First-principles data

r2SCAN meta-GGA predicts that cubic CaAu4Sb in #216 has an atomic volume of 20.9 Å^3/atom.
r2SCAN meta-GGA predicts that orthorhombic SmCoGa2 in #65 has an atomic volume of 18.6 Å^3/atom.